{"formula": "Ti2CGe MAX phase", "sg": "P63/mmc", "case": "-1.5% uniaxial strain along [0001]", "xc": "MACE-MPA-0 (machine-learned potential)", "average volume per atom [A^3/atom]": 13.3}
{"formula": "Ta₃VC₂", "sg": "P3m1, no. 156", "xc": "PET-OMat-S (machine-learned potential)", "ΔH_f [eV/atom]": -0.57}